Formula, Space group, Case, Theory, Result
Sn5Pb4Si3, P3m1, -, r2SCAN, a-axis length 4.508 Å; c lattice constant 22.54 Å; mass density 6.305 g cm⁻³; average nearest-neighbor distance 2.718 Å; smallest first-neighbour distance of lead 2.714 Å; distance from lead to the furthest atom in its first coordination sphere 3.005 Å
monoclinic Se5Te3W4, "Cm, No. 8", -, r²SCAN+D3(BJ), "a-axis length 27.77 Å; cell parameter along the b axis 3.385 Å; c lattice constant 5.846 Å; mass density 9.313 g cm⁻³; average nearest-neighbor distance 2.577 Å; ∠(a, c) of the conventional cell 101.0 °"
SrSb4O6Br2, I4/mmm, +1.5% biaxial strain in the (001) plane, HSE06+D3, a-axis length 3.837 Å; c lattice constant 31.84 Å; mass density 5.885 g cm⁻³; average nearest-neighbor distance 2.337 Å; smallest first-neighbour distance of bromine 3.105 Å; distance from bromine to the furthest atom in its first coordination sphere 4.076 Å
tetragonal Fe3RuTi4, "I4/mmm, No. 139", -, r2SCAN, a-axis length 4.210 Å; c lattice constant 23.83 Å; mass density 7.238 g cm⁻³; average nearest-neighbor distance 2.569 Å; smallest first-neighbour distance of ruthenium 2.591 Å; distance from ruthenium to the furthest atom in its first coordination sphere 2.593 Å
tetragonal La3NZn, "P4/mmm, No. 123", -, PBEsol, a-axis length 3.784 Å; c lattice constant 8.165 Å; mass density 7.047 g cm⁻³; average nearest-neighbor distance 2.589 Å
tetragonal C2Co4FeRuSc2, "I4/mmm, No. 139", -, r2SCAN, a-axis length 5.427 Å; c lattice constant 7.877 Å; mass density 7.252 g cm⁻³; average nearest-neighbor distance 2.087 Å
tetragonal Hf5RhRu4, "P4/mmm, No. 123", -1% biaxial strain in the (001) plane, r2SCAN, a-axis length 3.205 Å; c lattice constant 16.16 Å; mass density 14.00 g cm⁻³; average nearest-neighbor distance 2.775 Å; smallest first-neighbour distance of rhodium 2.791 Å; distance from rhodium to the furthest atom in its first coordination sphere 2.791 Å
Ta3W2Mo3, Immm, -, r2SCAN, a-axis length 3.204 Å; cell parameter along the b axis 4.525 Å; c lattice constant 18.20 Å; mass density 15.09 g cm⁻³; average nearest-neighbor distance 2.735 Å; smallest first-neighbour distance of tungsten 2.698 Å
Na3PSe4, Pmn21, -, HSE06, a-axis length 8.870 Å; cell parameter along the b axis 7.637 Å; c lattice constant 7.122 Å; mass density 2.863 g cm⁻³; average nearest-neighbor distance 2.441 Å
triclinic C8H7ClO2Ru, "P-1, No. 2", +1% biaxial strain in the (001) plane, r²SCAN+D3(BJ), a-axis length 6.804 Å; cell parameter along the b axis 7.642 Å; c lattice constant 9.372 Å; mass density 2.029 g cm⁻³; average nearest-neighbor distance 1.225 Å; smallest first-neighbour distance of ruthenium 1.861 Å
Pt4Te3Se5, Pm, -, r2SCAN, "a-axis length 5.274 Å; cell parameter along the b axis 3.882 Å; c lattice constant 13.23 Å; mass density 9.556 g cm⁻³; average nearest-neighbor distance 2.577 Å; ∠(a, c) of the conventional cell 91.28 °"
trigonal GeSi2, "P-3m1, No. 164", -, r2SCAN, a-axis length 3.881 Å; c lattice constant 19.26 Å; mass density 3.406 g cm⁻³; average nearest-neighbor distance 2.378 Å